r2SCAN+rVV10 gives Br_Se (site 1 of 4) in TaNbS2Se2 (P3m1) (25% Br-doped) (remark: doubtful) a D(E) averaged from about 0.4 eV below to about 0.4 eV above E_F of 0.531 states/eV per atom.
DFT-PBEsol gives N_C (next to 3 Si and 1 W) in WSiC2 (P3m1) (on 1 of 18 sublattice sites) a D(E) averaged from about 0.4 eV below to about 0.4 eV above E_F of 0.334 states/eV per atom.
DFT-r2SCAN gives a neutral W-on-Mo antisite in Ti2MoWH2 (Cm) (24-atom cell) a D(E) averaged from about 0.4 eV below to about 0.4 eV above E_F of 0.570 states/eV per atom.
DFT-PBEsol predicts that Si4GeC3 (P-43m) has a D(E) averaged from about 0.4 eV below to about 0.4 eV above E_F of 0.125 states/eV per atom.
DFT-PBE gives Pd_Pt in Co-Pt-Al compound CoPtAl2 (P4/mmm) (25% Pd-doped) a D(E) averaged from about 0.4 eV below to about 0.4 eV above E_F of 0.407 states/eV per atom, a spin polarization P close to the Fermi level of 7.14 %, a total magnetization of the cell of 3.092 μ_B and a largest atomic spin magnetic moment of 0.809 μ_B.
DFT-r2SCAN gives GaB6As (C2) a D(E) averaged from about 0.4 eV below to about 0.4 eV above E_F of 0.123 states/eV per atom.
DFT-PBE predicts that neutral Va_Si (next to 5 Ge, 3 Mo and 2 W) in WMoGe2Si2 (Cm) (supercell of 36 atoms) has a D(E) averaged from about 0.4 eV below to about 0.4 eV above E_F of 0.332 states/eV per atom.
DFT-r2SCAN gives neutral N_i in nickel monosulfide (NiS) (P-3m1) (supercell of 36 atoms) a D(E) averaged from about 0.4 eV below to about 0.4 eV above E_F of 0.699 states/eV per atom.
DFT (LDA) gives Sn substituting for Hf (site 2 of 2) in Hf4ZrN5 (I4/mmm) (12.5% Sn) a D(E) averaged from about 0.4 eV below to about 0.4 eV above E_F of 0.301 states/eV per atom.
DFT-r2SCAN predicts that neutral vanadium on the Ta site in tantalum vanadium nitride TaVN (P4/nmm) (supercell of 24 atoms) has a D(E) averaged from about 0.4 eV below to about 0.4 eV above E_F of 0.492 states/eV per atom.
DFT-r2SCAN gives Ag substituting for Pt in NiAs-type PtSn (P63/mmc) (6.25% Ag) a D(E) averaged from about 0.4 eV below to about 0.4 eV above E_F of 0.365 states/eV per atom.
r2SCAN+rVV10 gives S_N (site 2 of 3) in HfZr3CN3 (R3m) (on 1 of 12 sublattice sites) a D(E) averaged from about 0.4 eV below to about 0.4 eV above E_F of 0.255 states/eV per atom.
DFT-PBEsol gives Ti2VPt (Fm-3m) a D(E) averaged from about 0.4 eV below to about 0.4 eV above E_F of 0.935 states/eV per atom, a spin polarization P close to the Fermi level of -33.85 % and a largest atomic spin magnetic moment of 0.785 μ_B.
DFT (LDA) predicts that Cl substituting for C in Nb2CN (P-6m2) (1 in 12) has a D(E) averaged from about 0.4 eV below to about 0.4 eV above E_F of 0.428 states/eV per atom.
r2SCAN+rVV10 gives a neutral Ti vacancy (site 6 of 7) in HfTi7Si8 (Pm) (32-atom cell) a D(E) averaged from about 0.4 eV below to about 0.4 eV above E_F of 0.433 states/eV per atom.
DFT-PBE gives Pt_Ni (site 1 of 3) in palladium nickel silicide PdNi3Si4 (Pm) (8.33% Pt-doped) a D(E) averaged from about 0.4 eV below to about 0.4 eV above E_F of 0.310 states/eV per atom.
DFT-PBE predicts that NiAs-type BiNi (P63/mmc) has a D(E) averaged from about 0.4 eV below to about 0.4 eV above E_F of 0.620 states/eV per atom.
DFT-PBEsol predicts that Se_N (next to 4 Hf and 2 Nb) in hafnium niobium nitride Hf3NbN4 (Pm-3m) (25% Se-doped) has a D(E) averaged from about 0.4 eV below to about 0.4 eV above E_F of 0.456 states/eV per atom.
DFT-PBEsol predicts that tantalum monocarbide (TaC) (P63mc) has a D(E) averaged from about 0.4 eV below to about 0.4 eV above E_F of 0.364 states/eV per atom.
DFT-PBE predicts that neutral Mo_Ta in Ti-Ta-Mo compound TiTaMo4 (Amm2) (supercell of 36 atoms) has a D(E) averaged from about 0.4 eV below to about 0.4 eV above E_F of 0.699 states/eV per atom.
PBE+rVV10L gives the Ta-Nb-Ru-Co compound TaNbRu5Co (Immm) a D(E) averaged from about 0.4 eV below to about 0.4 eV above E_F of 1.126 states/eV per atom.
BLYP predicts that a neutral C interstitial in Si2CGe (P3m1) (32-atom cell) has a D(E) averaged from about 0.4 eV below to about 0.4 eV above E_F of 0.195 states/eV per atom.
DFT-r2SCAN predicts that Al_Sn (site 2 of 2) in Ag-Zn-Sn compound Ag3Zn3Sn2 (Pmm2) (on 1 of 8 sublattice sites) (remark: doubtful) has a D(E) averaged from about 0.4 eV below to about 0.4 eV above E_F of 0.258 states/eV per atom.
DFT-r2SCAN gives neutral Va_N (site 5 of 6) in tungsten molybdenum nitride W3Mo5N8 (Cm) (supercell of 32 atoms) a D(E) averaged from about 0.4 eV below to about 0.4 eV above E_F of 0.375 states/eV per atom.